DFT results

Task: estimate the MACE-MPA-0 (machine-learned potential) result for TlSiP [#160].
Answer: bulk modulus 60 GPa

Task: estimate the MACE-MPA-0+D3(BJ) (machine-learned potential) result for NbV$_3$O$_{10}$ [#6].
Answer: bulk modulus 80 GPa

Q: What does rVV10 give for HfSnSe$_3$Te [#156]?
A: The bulk modulus is 33 GPa.

Q: What does PET-OMAD-S (machine-learned potential) give for Pt$_4$S$_3$O [#121]?
A: The bulk modulus is 141 GPa.

Q: What does PET-OMat-S (machine-learned potential) give for V$_4$CP$_2$N [#164]?
A: The bulk modulus is 209 GPa.

Q: What does DFT (PBEsol) give for KHfF$_5$ [#71]?
A: The bulk modulus is 31 GPa.

Task: estimate the SevenNet-l3i5 (machine-learned potential) result for Li$_2$MgCl$_4$ [#65].
Answer: bulk modulus 24 GPa

Task: estimate the DFT (PBEsol) result for Mg$_2$CuInSe$_4$ [#121].
Answer: bulk modulus 54 GPa

Task: estimate the DFT (PBEsol) result for Mg$_6$Bi$_2$N [#225].
Answer: bulk modulus 52 GPa

Task: estimate the DFT (PBEsol) result for TiCr$_2$Mn [#216].
Answer: bulk modulus 237 GPa

Q: What does MACE-MPA-0 (machine-learned potential) give for BaYZn$_4$ [#71] (remark: doubtful: it relaxed to a cell whose proportions differ from the given one's by over 8%)?
A: The bulk modulus is 39 GPa.

Q: What does DFT (PBEsol) give for Rb$_4$MgP$_2$ [#166]?
A: The bulk modulus is 15 GPa.

Task: estimate the SOGGA result for SnPAsO$_6$ [#149].
Answer: bulk modulus 140 GPa

Q: What does PBEsol+D3(BJ) give for CsRbH$_2$Cl$_4$ [#97]?
A: The bulk modulus is 21 GPa.

Task: estimate the MACE-MPA-0 (machine-learned potential) result for HfCoGe [#129].
Answer: bulk modulus 158 GPa

Task: estimate the PET-OMat-S (machine-learned potential) result for BaSrSn$_2$S$_4$ [#10].
Answer: bulk modulus 50 GPa

Task: estimate the DFT (PBEsol) result for MgCuPtAl [#216].
Answer: bulk modulus 136 GPa

Q: What does DFT (PBEsol) give for LaGaSe$_2$ [#26]?
A: The bulk modulus is 66 GPa.

Task: estimate the DFT (PBEsol) result for Ru4Ni2AlGa5 [I4mm].
Answer: bulk modulus 206 GPa

Task: estimate the MACE-MPA-0 (machine-learned potential) result for LaInSiGe [P3m1].
Answer: bulk modulus 62 GPa

Task: estimate the PET-OMAD-S (machine-learned potential) result for CuHf$_3$N$_4$ [#221].
Answer: bulk modulus 230 GPa

Q: What does DFT (PBEsol) give for Ta$_3$NbV$_2$C$_6$ [#156]?
A: The bulk modulus is 328 GPa.

Q: What does PET-OMat-S (machine-learned potential) give for LaTiZnGe2 [I-4m2]?
A: The bulk modulus is 80 GPa.

Task: estimate the PET-OMat-S (machine-learned potential) result for Zr$_2$AuAg [#123].
Answer: bulk modulus 109 GPa